bare W(110) vs. a-SiO₂ (4.1 OH/nm²), initial uptake of (cyclopentadienyl)tris(dimethylamido)hafnium after the inhibitor thiophene (100 Pa; a full layer wherever it stays), at 10 Pa precursor / transition-state theory on rev-vdW-DF2//r²SCAN+rVV10 (no better than guessing on published processes) (remark: this method missed its lab check on sticking probabilities; first steps on ideal surfaces, not a film's selectivity; one patch of a glass that a learned potential made; the slab has a lower form; this approach missed its lab check on selectivity; uptake on W(110) is rough) / log10 uptake rate on W(110) minus log10 uptake rate on SiO₂ at 150 °C: -13.1 / log10 uptake rate on W(110) minus log10 uptake rate on SiO₂ at 250 °C: -12.7 / log10 uptake rate on W(110) minus log10 uptake rate on SiO₂ at 350 °C: -12.4